| Crystal | Symmetry | System | Functional | Remark | Result |
|---|---|---|---|---|---|
| AlN(10-10), with one NH2 on each top Al and one H on each top N | - | band of the rock of CH3 bonded to C (mixed with the rock of CH2 bonded to C and N; the 3rd highest in wavenumber of 3 such; 2 modes per cell) at the reacting site after the step N-H* + Hf(NEtMe)4 → N-Hf(NEtMe)3* + HNEtMe, 0.9 nm² cell | r2SCAN+rVV10 | noisy force constants; the product may have lower forms | harmonic wavenumber of the band's lowest mode 787 cm-1; harmonic wavenumber of the band's highest mode 802 cm-1 |
| Zr on W's site in amorphous WN | - | mean over sites | r²SCAN | not checked against measurements; a learned potential made the glass | substitution energy (against bulk Zr and bulk W) -2.71 eV |
| Cu5 cluster adsorbed on clean NiAl(110) | - | adsorbed without reacting with the surface | r2SCAN+rVV10 | this method missed its lab check | energy of the heaped or upright form less the flat-lying form 0.60 eV |
| 75% Zr-substituted polar orthorhombic HfO<sub>2</sub> (Pca21) with layer-by-layer dopant filling of adjacent cation planes normal to b | - | cell and ions relaxed to zero stress, Zr<sub>24</sub>Hf<sub>8</sub>O<sub>64</sub> cell, single-domain state, 1 along the long axis, 3 along P measured from the fluorite phase | r²SCAN | not checked against measurements | piezoelectric constant e33 -1.44 C/m²; piezoelectric constant e31 -1.91 C/m²; piezoelectric constant e32 -1.78 C/m²; piezoelectric constant e15 -0.30 C/m²; piezoelectric constant e24 0.71 C/m² |
| gas-phase reaction ZnCl(OiPr) → ZnCl(OH) + propene | - | - | PBE0-D3(BJ) | not checked against measurements | reaction enthalpy at 298 K 66.6 kJ/mol; reaction entropy at 298 K and 1 bar 172 J/(mol K) |
| the reaction SiHCl* → SiCl* + H* on Si-terminated Mo3Si(110) | - | - | RPBE//rev-vdW-DF2 | the top lies below the separated reactants or products | activation barrier from the adsorbed reactant 0.18 eV |
| wurtzite AlN with Mg on 2.08% of the cation sites and O on 2.08% of the anion sites | - | stress-free, one quasi-random Al47MgN47O cell | r2SCAN+rVV10 | - | mean Born effective charge of O (perpendicular to c) -2.20 e; mean Born effective charge of O (along c) -2.49 e |
| gas-phase dissociation InMe2(NC4H8)⁺ → InMe2 + NC4H8⁺ (rearranged) | - | ligand: pyrrolidino | ωB97M-V//ωB97X-D3(BJ) | not checked against measurements | dissociation energy at 0 K 1.12 eV |
| NZr | Fm-3m, no. 225 | ruthenium diffusing by the vacancy mechanism, substitutional on the Zr site, paired with V_Zr | r²SCAN | not checked against measurements | solute-vacancy binding energy (positive if they attract) 0.17 eV |
| TiO<sub>2</sub> with a rutile-type crystal structure | - | (111) film clamped to the lattice of SnO2, space group Cc, the ideal rutile cell's axes a ≤ b, single domain at 0 K and fixed strain | r2SCAN+rVV10 with PBEsol's Born charges and ε∞ | this method missed its lab check; the cell is polar, so this may be a frozen ferroelectric's response; r2SCAN+rVV10 missed a lab check of how strain shifts anatase's soft mode; undoped rutile TiO2 comes out much too soft | polarization induced by 1 MV/cm (normal to the film, in the softer sense) 13.34 μC/cm²; energy density stored at 1 MV/cm (normal to the film, in the softer sense) 7.04 J/cm³ |
| bixbyite In2O3 | Ia-3 | Fe on In's site, charge +2, spin 3/2, on the In site with 6 O at a mean 2.18 Å, about S6 symmetry, nucleus: In with 6 O at 2.13 to 2.23 Å, 6.35 Å from the atom with the most spin, mean of 6 alike | PBEsol on HSE06 geometries | - | quadrupole coupling eQVzz/h of ¹¹⁵In -102 MHz; net spin on the atom (in its Voronoi cell) 0.000 electrons |
| bare, unpassivated amorphous InGaZnO<sub>4</sub> | - | C atom (in C4H10Al; bonded to 3 H and C; C-C 1.54 Å) of reacted AlEt3 (split into C4H10Al (on O) and C2H5 (on Ga)), coverage = 0.86/nm2 | r2SCAN+rVV10 | one small patch, and a learned potential made the glass; other products may be lower | shortest bond length C-H 1.09 Å; longest bond length C-H 1.10 Å; height above the adsorbate-free surface's top heavy atom 0.8 Å |
| wurtzite AlN with Mg on 8.33% of the cation sites and Hf on 8.33% of the cation sites | - | (0001) film at 0% biaxial strain, one quasi-random Al40Mg4Hf4N48 cell | r2SCAN+rVV10 | - | volume per cation site 21.77 Å³; c/a ratio 1.576; mean internal parameter u 0.3864; mean in-plane stress (positive if tensile) 0.0 GPa |
| wurtzite Al0.67Sc0.33N with B on 16.7% of the cation sites | - | (0001) film at -2% biaxial strain, one quasi-random Al24Sc16B8N48 cell, uniform polarization reversal through the layered hexagonal structure | LDA | the same calculation in r2SCAN+rVV10 missed its lab check; real films switch at far lower fields | intrinsic coercive field from the path's steepest slope (forward) 30.6 MV/cm; intrinsic coercive field from the path's steepest slope (backward) 23.7 MV/cm |
| reaction NbBr5(g) + 7 SiH4(g) → NbSi2(s) + 5 SiH3Br(g) + 13/2 H2(g) | - | - | rev-vdW-DF2 | this method missed its lab check, putting depositions too far uphill | electronic reaction energy -2.05 eV; reaction free energy with each gas at 1 bar (200 °C) -4.12 eV; reaction free energy with each gas at 1 bar (300 °C) -4.51 eV; reaction free energy with each gas at 1 bar (400 °C) -4.92 eV |
| H interstitial in amorphous Ga-Zn-O (Ga:Zn = 2:1) | - | - | DD-PBE0 | a learned potential made the glass; not checked against measurements | standard deviation over sites of the lowest single-hop barrier (charge +1, the proton moves to another O) 0.38 eV; standard deviation over sites of the lowest single-hop barrier (charge -1, from H on metal to a hydroxyl) 0.46 eV |
| the gas-phase reaction Zr(NMe2)3(OSiH3) → Zr(NMe2)2(OSiH3) + NMe2 | - | - | ωB97M(2)//PBE0-D3(BJ) | not checked against measurements | bond dissociation enthalpy at 298 K 372.1 kJ/mol |
| gas-phase reaction InMe2(NC4H8) → InMe2 + NC4H8 | - | NC4H8: pyrrolidino | a collision-limit estimate on CCSD(T)//PBE0-D3(BJ) | not checked against measurements | log10 of an upper bound on the high-pressure rate constant in s⁻¹ (200 °C) -10.0; log10 of an upper bound on the high-pressure rate constant in s⁻¹ (300 °C) -4.8; log10 of an upper bound on the high-pressure rate constant in s⁻¹ (400 °C) -1.2 |
| bare monoclinic HfO2(-111) | - | C atom (in C5H7O2; bonded to 3 H and C; one of 2 alike) of reacted acetylacetone (enol) (split into C5H7O2 (on Hf) and H (on O)), coverage 0.76 per nm² | r2SCAN on r2SCAN+rVV10 geometries | other products may be lower | Bader charge of C (ground state) 0.01 e; Bader charge of C (with the core hole, counting its charge) -1.15 e; adsorbate's gain of Bader electrons with the core hole (which overstates the charge transfer) 0.12 |
| amorphous 1:1:2 indium-gallium-zinc oxide | - | O atom (bonded to 1 In and 3 Zn; to 1 In and 2 Zn without the defect; 2.41 Å from the defect) at interstitial H (charge -1; as H on metal; nearest metals In at 1.8 Å, In at 2.0 Å, In at 2.9 Å, Zn at 3.0 Å and Zn at 3.0 Å) | HSE06 on r2SCAN geometries | such values missed their lab check; a learned potential made the glass; usually not the lowest form at this charge; includes a lasting rearrangement of the glass; the sign means little, as η is near 1 | quadrupole coupling C_Q of ¹⁷O 3.08 MHz |
| amorphous 1:3:2 indium-gallium-zinc oxide | - | O vacancy (charge +1; the missing O was bonded to 3 Ga; nearest metals Ga at 1.7 Å, Ga at 1.9 Å, Ga at 2.2 Å, Ga at 3.4 Å and Ga at 3.5 Å) | HSE06 | not checked against measurements; a learned potential made the glass | energy relative to the mean of the two neighbouring charge states (positive if this form is never stable) 1.07 eV |
| fcc Rh(100) with one adsorbed Ta atom per cell | - | 116 Å² surface cell | r²SCAN | not checked against measurements | fraction of reflected electrons that keep their in-plane wavevector 0.70; fraction of electrons reflected into another band 0.32 |
| O_S defect in a free-standing 1T-HfS<sub>2</sub> monolayer | - | - | HSE06 | - | most stable charge with Fermi level in mid gap 0.00 e; only stable charge 0.00 e |
| aqueous-phase H<sub>3</sub>PO<sub>4</sub> attack cleaving the B–O linkage of a B(OH)F-OSi(OH)<sub>3</sub> cluster representing borosilicate glass | - | plus 3 explicit H2O, etchant conc. 1 M, proceeding associatively on a path other than the lowest found | ωB97M-V/C-PCM//B3LYP-D4 | this method missed its lab check | Gibbs energy barrier at 25 °C (largest rise from the reactants or any minimum reached first) 46.0 kJ/mol |
| Si(110) with a single hydrogen atom chemisorbed on each first-layer silicon atom | - | etch step (*Si)(*SiH)2Si(OH) + H2O(g) + H2O(g) → (*SiH)2Si(OH)2 + *SiH + H2O(g) (H2O breaking the Si-Si back bond, with a second H2O as the proton's relay), cell area 1.25 nm² | HSE06-D3(BJ)//r2SCAN+rVV10 with a CCSD(T) cluster correction | not checked against measurements | co-adsorption energy of both molecules before reaction (negative if bound) -0.71 eV; reaction energy (from the separated reactants to the separated products) -0.46 eV; reaction energy (from the separated reactants to the adsorbed products, before desorption) -0.86 eV; desorption energy of the gaseous product 0.40 eV |
| amorphous 5:1:3 indium-gallium-zinc oxide | - | O atom (bonded to 2 Ga and 2 Zn; 3.23 Å from the defect) at interstitial H (charge +1; as a hydroxyl; nearest metals Ga at 2.4 Å, Zn at 2.5 Å, Zn at 2.6 Å, Zn at 3.1 Å and Ga at 3.2 Å) | r²SCAN | not checked against measurements; a learned potential made the glass; includes a lasting rearrangement of the glass; without the cell's charged background, about 0.2 eV higher per unit of positive charge; with the core hole its sign may differ | initial-state O 1s binding-energy shift (relative to its element's mean in the defect-free film) 0.62 eV; initial-state O 1s binding-energy shift (relative to the same atom without the defect) -0.12 eV |
| gas-phase protolysis CoCp2 + CH3OH → Co(CH3O)Cp + CpH | - | - | transition-state theory with Eckart tunneling on r2SCAN-D4//ωB97X-D3(BJ) | the same calculation in ωB97M-V missed its lab check on rates; needs a change of spin, so may be far slower | log10 of the rate constant in cm³ molecule⁻¹ s⁻¹ (100 °C, quartet path, high-pressure limit) -26.0; log10 of the rate constant in cm³ molecule⁻¹ s⁻¹ (200 °C, quartet path, high-pressure limit) -23.2; log10 of the rate constant in cm³ molecule⁻¹ s⁻¹ (300 °C, quartet path, high-pressure limit) -21.4; log10 of the rate constant in cm³ molecule⁻¹ s⁻¹ (400 °C, quartet path, high-pressure limit) -20.1 |
| NTi | Fm-3m, no. 225 | relaxed [100] tensile loading at a fixed hydrostatic pressure of 4 GPa, with the pressurized crystal as the stress and strain reference | r²SCAN | past the first instability in r2SCAN | lowest phonon frequency (over a small supercell's wavevectors without the translations, negative if imaginary, at 10% tensile strain) -2.26 THz; lowest phonon frequency (over a small supercell's wavevectors without the translations, negative if imaginary, at 12.5% tensile strain) -6.35 THz |
| Cl/Al(110) with 1.1 Cl atoms nm⁻² adsorbed on the originally clean surface | - | reaction 1/2 Cl2(g) → Cl(surface), 0.90 nm² supercell | r2SCAN+rVV10 | this method missed its lab check | mean reaction energy (from zero up to this coverage) -2.57 eV |
| borophosphosilicate glass with three B and two P to 14 Si (modelled as Si28B6P4O75) | - | reaction Si-O + HF → Si-F + H-O of one molecule with one Si-O bond, at one 1.62 Å bond picked as typical, with the attacked Si bonded to 4 O, and the leaving O to 2 Si at an angle of 143° to the bond | transition-state theory on r2SCAN+rVV10 | not checked against measurements; the glass is a bond-switching model; the highest of 2 saddles; no tunnelling or back reaction | log10 of the prefactor in s⁻¹ (including the zero-point term, 900 °C) 12.2 |
| indium zinc oxide (amorphous, 2 In per 1 Zn) | - | In atom (bonded to 6 O at 2.07 to 2.52 Å), pristine, quenched model 2 | HSE06 on r2SCAN geometries | such values missed their lab check, which had only other elements; a learned potential made the glass | quadrupole coupling C_Q of ¹¹⁵In -292 MHz |
| Ge | Fd-3m | slip by 1/2[1-10] on (111), in the shuffle set, with 10×10²⁰ free holes per cm³ | r²SCAN | not checked against measurements | unstable stacking fault energy (relaxed only along the normal) 1513 mJ/m²; fraction of the slip at the energy's maximum (relaxed only along the normal) 0.5; greatest restoring stress (relaxed only along the normal) 13.13 GPa |